| formula | symmetry | theory | calculated direct gap Eg,dir [eV] |
|---|---|---|---|
| PbWO5 | Pm | HSE06@PBE | 2.296 |